## monoclinic Sc3Ag8 (space group C2/m)
r2SCAN meta-GGA results
interband ε2 (3 eV): 10
interband ε2 (5 eV): 6.1

## orthorhombic Cr(Se2O5)(HSeO3) (space group Pnma)
HSE06 hybrid DFT results
calculated least direct gap: 4.64 eV

## orthorhombic CaIrGaAl (space group Cmc2_1)
r2SCAN meta-GGA results
formation energy: -0.71 eV/atom

## Rb3VF6 (space group P-1)
r²SCAN+U results
calculated band gap: 1.88 eV

## CuFeCr4Se4S4 (space group F-43m)
r2SCAN meta-GGA results
shear modulus: 39.2 GPa
Young's modulus: 101 GPa
Poisson ratio: 0.30
density: 4.83 g/cm³
hydrostatic bulk modulus: 82.7 GPa
universal anisotropy index: 0.10

## Sr2Rh4SbAs3 (space group P-4m2)
r2SCAN meta-GGA results
quadrupole coupling size (Sb): 287 MHz
highest NQR line (Sb): 86.0 MHz

## CsZnO (space group Immm)
r²SCAN+rVV10 shifted to the HSE06 gap results
refractive index at 589 nm (along a): 2.06
refractive index at 589 nm (along b): 1.90
refractive index at 589 nm (along c): 1.98

## Mg8NiPt2 (space group C2/m)
r2SCAN meta-GGA results
states at the Fermi level per eV per atom of its element (Ni 3d): 0.47
states at the Fermi level per eV per atom of its element (Pt 5d): 0.13

## rhombohedral LaRhIr2Al4 (space group R-3m)
r2SCAN meta-GGA results
electrons per atom (filled shells, Ir 5d): 8.2
band centre from the Fermi level (filled shells, Ir 5d): -3.02 eV
electrons per atom (filled shells, Al 3p): 2.1
band centre from the Fermi level (filled shells, Al 3p): -3.82 eV

## La3MgNi2 (space group P4/mmm)
r2SCAN meta-GGA results
formation energy: -0.15 eV/atom

## orthorhombic V3CP (space group Pnma)
r2SCAN meta-GGA results
colour CIELAB (L*): 80
colour CIELAB (a*): -1
colour CIELAB (b*): 1
colour CIELAB (C*): 2

## tetragonal Fe2CoGe (space group P4/mmm)
r2SCAN meta-GGA results
electrons per atom (filled shells, Fe 3d): 6.7
band centre from the Fermi level (filled shells, Fe 3d): -3.22 eV
electrons per atom (filled shells, Co 3d): 7.8
band centre from the Fermi level (filled shells, Co 3d): -2.89 eV
electrons per atom (filled shells, Ge 4s): 1.5
band centre from the Fermi level (filled shells, Ge 4s): -10.03 eV

## tetragonal Rh4PtZn2Sn (space group P4/mmm)
r2SCAN meta-GGA results
volume: 14.6 Å³/atom

## C24H46Cl2P2Pd (space group P-1)
r²SCAN + SOC results
valence spin splitting: 0.00 meV
valence spin splitting coefficient α: 0.00 eV Å
conduction spin splitting: 0.00 meV
conduction spin splitting coefficient α: 0.00 eV Å

## cubic V3Co20B6 (space group Fm-3m)
r2SCAN meta-GGA results
formation energy: -0.19 eV/atom

## monoclinic Tl2Sc2SnSe6 (space group C2/m)
r²SCAN+rVV10 shifted to the HSE06 gap results
refractive index at 589 nm (along b): 2.81
refractive index at 589 nm (at 30° from a): 3.21
refractive index at 589 nm (at 46° from c): 3.28

## hexagonal ScHS (space group P-6m2)
r2SCAN meta-GGA results
distance to the next valence band: 1.68 eV

## FrCr3S5 (space group C2/m)
r2SCAN meta-GGA results
electrons per atom (filled shells, Cr 3d): 4.7
band centre from the valence band top (filled shells, Cr 3d): -2.23 eV
electrons per atom (filled shells, S 3p): 4.8
band centre from the valence band top (filled shells, S 3p): -2.91 eV

## tetragonal SrWO4 (space group P4/nbm)
r2SCAN meta-GGA results
mean electron effective mass: 1.50 m_e

## tetragonal NH4AgCl3 (space group P-4m2)
r2SCAN meta-GGA results
reflectance (450 nm): 3 %
reflectance (550 nm): 18 %
reflectance (633 nm): 38 %
reflectance (650 nm): 41 %

## cubic YAu3 (space group Pm-3n)
r2SCAN meta-GGA results
states at Fermi level with spin-orbit coupling: 0.12 per eV per atom

## monoclinic Co2CrO5 (space group C2/c)
r²SCAN+U results
formation energy: -1.46 eV/atom

## monoclinic CsLaTiS4 (space group P2_1/m)
r²SCAN+rVV10 results
hole mass (along b): 0.65 m_e
hole mass (along a): 2.8 m_e
hole mass (normal to the ab plane): 12 m_e

## monoclinic Na2NiCoF6 (space group P2_1/c)
r²SCAN+U results
effective density of valence states at 300 K: 7.5e+20 per cm³
distance to the next valence band of its spin: 0.00 eV
distance to the valence top of the other spin: 0.81 eV